{"formula": "MnPS", "sg": "P2₁/c, monoclinic", "xc": "r2SCAN", "E_form [eV/atom]": -0.5}
{"formula": "AuCs₄HCl₂", "sg": "P2/m, monoclinic", "xc": "r²SCAN + spin-orbit coupling", "spin splitting ΔEVB [meV]": 0.00, "k-linear spin-splitting coefficient of the valence band [eV Å]": 0.00, "spin splitting ΔCB [meV]": 0.00, "conduction-band spin-splitting coefficient α [eV Å]": 0.00}
{"formula": "Sc₆CO₂N₂", "sg": "C2/m, monoclinic", "xc": "r2SCAN", "E_form [eV/atom]": -2.2}
{"formula": "RhRuScSb", "sg": "F4̄3m, cubic", "xc": "r2SCAN", "imaginary part of the dielectric constant due to interband transitions at 3 eV": 20, "imaginary part of the dielectric constant due to interband transitions at 5 eV": 13}
{"formula": "In₁₄Co₇Zr₉", "sg": "Fm3̄m, cubic", "xc": "r2SCAN", "mean atomic volume [Å3/atom]": 20}
{"formula": "RaLaBr4", "sg": "C2/c", "xc": "r²SCAN+rVV10", "unscreened intraband plasma energy [eV]": 1.67, "lowest bare plasma energy over all polarisations [eV]": 0.05, "lowest plasmon energy [eV]": 1.13, "interband absorption edge [eV]": 1.38, "width Δ(ħω) of the transparency band above the plasmon [eV]": 0.26, "total solar absorptance of an opaque surface [%]": 82}
{"formula": "SnRbPO₄", "sg": "P2₁/m, monoclinic", "xc": "r2SCAN", "computed band gap [eV]": 3.9}
{"formula": "Cr₈ZnAg₃Se₁₆", "sg": "R3m, rhombohedral", "xc": "r2SCAN", "4d-projected local density of states at the Fermi level per eV per silver atom": 0.23, "3d-projected local density of states at the Fermi level per eV per zinc atom": 0.015, "3d-projected local density of states at the Fermi level per eV per chromium atom": 0.22, "4p-projected local density of states at the Fermi level per eV per selenium atom": 0.44}
{"formula": "Y2TiGe2", "sg": "P4/mbm", "xc": "r2SCAN", "minimum Ge–Ge interatomic distance [Å]": 2.56, "closest Ti–Ge contact distance [Å]": 2.83, "closest Y–Ge contact distance [Å]": 2.91}
{"formula": "In₃RhMg₂", "sg": "Pmma, orthorhombic", "xc": "r2SCAN", "reflectance trough wavelength [nm]": 480, "R at the reflectance dip [%]": 61}
{"formula": "MnCr₂V₃P₆O₂₄", "sg": "P1, triclinic", "xc": "r²SCAN+U", "computed V(∂Eg^dir/∂V) [eV]": 0.99, "d ln μ/d ln V of the magnetic moment μ": 0.24, "inverse volume compressibility [GPa]": 145}
{"formula": "MoInO₄", "sg": "C2/c, monoclinic", "xc": "r²SCAN+U", "average Bader charge of In [e]": 2.05, "average Bader charge of Mo [e]": 2.62, "average Bader charge of O [e]": -1.17}